DFT results

Crystal	Symmetry	Case	Functional	Remark	Result
Fe2 Mn1 Ni9	P-3m1	(0001) biaxial strain, ε = +1.5%	WC	-	net magnetic moment μ 1.2 μB per atom
SnGeSb4Te8	Cm	-0.5% biaxial strain in the (100) plane	PBE+D3(BJ)	-	maximum distance from Sn to its first-shell neighbors 3.290 Å; relative change in the (100) interplanar spacing 0.585 %
Co2 Ir1	P3m1	(0001) biaxial strain, ε = -2%	PBE	-	V/N 12 Å³ per atom
CsCl-type VRu	-	-	LDA	doubtful	mean Fermi speed 3.009 10⁵ m/s